Simulation summary

Within DD-r²SCAN, a hydrogen–gold defect pair (Hᵢ–Au_Si) in elemental silicon (net spin 1 μB at charge +1 and 2 μB at charge 0) (remark: the spin is unsure) is found to have an offset ΔQ of the potential energy curve minima for charge states +1 and 0 of 1.24 amu^½ Å and a largest atom displacement on changing charge state, +1/0 of 0.07 Å.
A vacancy–lithium defect pair (V_N–Li_Ga) in gallium mononitride (net spin 0 μB at charge +1 and 1 μB at charge 0) was studied in r2SCAN meta-GGA (remark: one charge is never the lowest (negative U)), where its offset ΔQ of the potential energy curve minima for charge states +1 and 0 equals 4.03 amu^½ Å and its largest atom displacement on changing charge state, +1/0 equals 0.27 Å.
A vacancy–arsenic defect pair (V_O–As_Si) in alpha-quartz silicon(IV) oxide (P3₂21) (net spin 1 μB at charge +2 and 0 μB at charge +1, in a metastable form at charge +1) was studied in r2SCAN meta-GGA (remark: it has rearranged away from the named sites; an unsure charge correction), where its offset ΔQ of the potential energy curve minima for charge states +2 and +1 equals 2.65 amu^½ Å and its largest atom displacement on changing charge state, +2/+1 equals 0.18 Å.
Substitutional titanium on the hafnium site in ferroelectric orthorhombic hafnium(IV) oxide (net spin 1 μB at charge +1 and 0 μB at charge 0) was studied in HSE06 hybrid DFT (remark: the same atoms are lower as another defect), where its offset ΔQ of the potential energy curve minima for charge states +1 and 0 equals 3.13 amu^½ Å and its largest atom displacement on changing charge state, +1/0 equals 0.24 Å.
Substitutional chromium on the silicon site in β-trisilicon tetranitride (net spin 3 μB at charge -1 and 4 μB at charge -2) was studied in HISS, where its offset ΔQ of the potential energy curve minima for charge states -1 and -2 equals 1.20 amu^½ Å and its largest atom displacement on changing charge state, -1/-2 equals 0.13 Å.
Within DD-r²SCAN, Ti on Si's site next to a vacancy of C in 4H-SiC (P63mc) (on the hexagonal site of C and the quasi-cubic site of Si, net spin 1 μB at charge -1 and 0 μB at charge -2) is found to have an offset ΔQ of the potential energy curve minima for charge states -1 and -2 of 1.10 amu^½ Å and a largest atom displacement on changing charge state, -1/-2 of 0.10 Å.